First-principles data

formula; case; theory; remark; result
Ta-site-substituted KTaO₃ in the perovskite structure (6 Nb per 8 f.u.); one quasi-random cell, stress-free, space group Cm, pseudocubic axes a ≤ b ≤ c, single domain at 0 K and fixed strain; r2SCAN+rVV10 with PBEsol's Born charges and ε∞; "this method missed its lab check; seems to include a switch that may be irreversible; the cell is polar, so this may be a frozen ferroelectric's response; one mode may be slightly unstable; the soft mode is very sensitive to the pseudopotentials"; "large-signal εr (E ∥ b, ±1 MV/cm) 262; polarization change ΔP along b under a field of 1 MV/cm applied in the stiffer sense 4.75 μC/cm²; b-axis energy storage density (ESD) at 1 MV/cm in the stiffer sense 2.21 J/cm³; field-induced polarization at 1 MV/cm along b in the softer sense 41.46 μC/cm²; ESD at 1 MV/cm along b (softer bias polarity) 2.79 J/cm³"
perovskite BaTiO3 with 1 Sc for Ti and 1 F for O in 8 formula units; lowest arrangement found, stress-free, space group Cm, pseudocubic axes a ≤ b ≤ c, single domain at 0 K and fixed strain; PBEsol; "the same calculation in r2SCAN+rVV10 missed its lab check; seems to include a switch that may be irreversible; the cell is polar, so this may be a frozen ferroelectric's response"; "large-signal εr (E ∥ b, ±1 MV/cm) 218; polarization change ΔP along b under a field of 1 MV/cm applied in the stiffer sense 4.23 μC/cm²; b-axis energy storage density (ESD) at 1 MV/cm in the stiffer sense 2.00 J/cm³; field-induced polarization at 1 MV/cm along b in the softer sense 34.17 μC/cm²; ESD at 1 MV/cm along b (softer bias polarity) 4.95 J/cm³"
perovskite cell of 8 CaTiO₃ units with co-substitution of 1 Ca by La and 1 Ti by Sc; one SQS supercell relaxed to zero stress, P1 symmetry, apc ≤ bpc ≤ cpc, monodomain, fixed-strain response at T = 0 K; PBEsol; "the same calculation in r2SCAN+rVV10 missed its lab check; the perovskite cell's tilts and polarity may come from its cation order; functionals disagree on how polar it is; seems to include a switch that may be irreversible; the cell is polar, so this may be a frozen ferroelectric's response; r2SCAN+rVV10 overestimates undoped CaTiO3's permittivity"; "large-signal εr (E ∥ a, ±1 MV/cm) 157; P_ind at 1 MV/cm along the less polarizable of +a and −a 11.94 μC/cm²; ESD at 1 MV/cm along a (stiffer bias polarity) 5.14 J/cm³; field-induced polarization along a at 1 MV/cm (softer sense) 15.71 μC/cm²; energy storage density (ESD) at 1 MV/cm in the softer of the ±a directions 4.58 J/cm³"
anatase TiO₂ supercell of 24 formula units with 2 Ti replaced by Y and 1 O vacancy; lowest-energy arrangement found, stress-free, space group Pm, axes of the ideal anatase cell with a ≤ b, single domain at 0 K, clamped strain; LDA; the same calculation in r2SCAN+rVV10 missed its lab check; "large-signal εr (E ∥ b, ±1 MV/cm) 76.9; polarization change ΔP along b under a field of 1 MV/cm applied in the stiffer sense 5.78 μC/cm²; b-axis energy storage density (ESD) at 1 MV/cm in the stiffer sense 2.43 J/cm³; field-induced polarization at 1 MV/cm along b in the softer sense 7.67 μC/cm²; ESD at 1 MV/cm along b (softer bias polarity) 2.47 J/cm³"
perovskite BaTiO3 with 4 Pb for Ba in 8 formula units; one quasi-random cell, stress-free, space group P42mc, pseudocubic axes a ≤ b ≤ c, single domain at 0 K and fixed strain; LDA; "the same calculation in r2SCAN+rVV10 missed its lab check; the cell is polar, so this may be a frozen ferroelectric's response"; "large-signal εr (E ∥ b, ±1 MV/cm) 197; b-axis polarization induced by an electric field of 1 MV/cm 17.36 μC/cm²; energy storage density at 1 MV/cm along b 7.65 J/cm³"
Sc-doped BaZrO₃ perovskite with 1 Sc on Zr sites and 1 interstitial hydrogen per 8 f.u.; most stable configuration found, fully relaxed, Pm symmetry, pseudocubic a ≤ b ≤ c, clamped single-domain values at 0 K; LDA; not checked against measurements; "large-signal εr (E ∥ b, ±1 MV/cm) 46.6; polarization change ΔP along b under a field of 1 MV/cm applied in the stiffer sense 4.02 μC/cm²; b-axis energy storage density (ESD) at 1 MV/cm in the stiffer sense 1.99 J/cm³; field-induced polarization at 1 MV/cm along b in the softer sense 4.05 μC/cm²; ESD at 1 MV/cm along b (softer bias polarity) 2.02 J/cm³"
(Al + Mo)-doped rutile TiO₂ (16-f.u. cell, Ti sites substituted with 2 Al and 1 Mo); most stable configuration found, fully relaxed cell, monoclinic Cm, parent rutile axes with a ≤ b, monodomain, constant strain, T = 0 K; r2SCAN+rVV10 with PBEsol's Born charges and ε∞; "this method missed its lab check; functionals disagree on whether it's polar; the cell is polar, so this may be a frozen ferroelectric's response; undoped rutile TiO2 comes out much too soft"; "effective dielectric constant along the c axis over a ±1 MV/cm field range 171; field-induced polarization at 1 MV/cm along c (stiffer field polarity) 13.80 μC/cm²; stored energy density U for a 1 MV/cm field in the less polarizable sense of the c axis 6.41 J/cm³; P_ind (1 MV/cm, c axis, softer polarity) 16.29 μC/cm²; c-axis energy storage density (ESD) at 1 MV/cm for the softer polarity 7.93 J/cm³"
perovskite BaTiO₃ with 2 substitutional Er_Ti and 1 V_O in 8 formula units; most favorable arrangement found, cell and ions relaxed, space group P1, pseudo-cubic axes with a ≤ b ≤ c, monodomain fixed-strain response at 0 K; PBEsol; the same calculation in r2SCAN+rVV10 missed its lab check; "effective dielectric constant along the c axis over a ±1 MV/cm field range 29.7; field-induced polarization at 1 MV/cm along c (stiffer field polarity) 2.47 μC/cm²; stored energy density U for a 1 MV/cm field in the less polarizable sense of the c axis 1.22 J/cm³; P_ind (1 MV/cm, c axis, softer polarity) 2.61 μC/cm²; c-axis energy storage density (ESD) at 1 MV/cm for the softer polarity 1.31 J/cm³"